r²SCAN gives Hg₃ZnSTe₃ (R3m) (remark: doubtful: the gap is so narrow that the bands may be inverted) an orientationally averaged effective hole mass (harmonic average) of 0.159 m_0.

DFT-LDA gives Ba₄ZnO₅ (I4) an orientationally averaged effective hole mass (harmonic average) of 1.591 m_0.

GGA-PBEsol gives K₂SCl₆ (Fm3̄m) an orientationally averaged effective hole mass (harmonic average) of 1.857 m_0, a Voigt–Reuss–Hill shear modulus of 8.81 GPa, an E_VRH of 22.31 GPa, a C11 of 24.62 GPa and a C12 of 11.60 GPa.

GGA-PBEsol gives ZnCd₂Te₃ (Cmc2₁) an orientationally averaged effective hole mass (harmonic average) of 0.184 m_0, a Voigt–Reuss–Hill shear modulus of 16.41 GPa, an E_VRH of 43.78 GPa, a highest Γ-point phonon frequency of the simulation cell of 176.6 cm^-1, an E_mix (ref. ZnTe and CdTe, both P63mc) of 1.889 meV per atom and an isotropic Poisson ratio (VRH) of 0.334.

r²SCAN gives La₃AlS₆ (P3m1) an orientationally averaged effective hole mass (harmonic average) of 0.567 m_0.

GGA-PBEsol predicts that MgHg2Zn2Te5 (Imm2) has an orientationally averaged effective hole mass (harmonic average) of 0.117 m_0, a Voigt–Reuss–Hill shear modulus of 16.27 GPa, an E_VRH of 43.40 GPa, an isotropic Poisson ratio (VRH) of 0.334 and a longitudinal wave velocity of the polycrystalline aggregate of 3.221 km/s.

DFT-LDA predicts that Sn₂GeSTe₂ (P3m1) has an orientationally averaged effective hole mass (harmonic average) of 0.274 m_0.

r²SCAN+D3(BJ) predicts that K₂YInO₄ (P2/m) (remark: doubtful) has an orientationally averaged effective hole mass (harmonic average) of 1.314 m_0.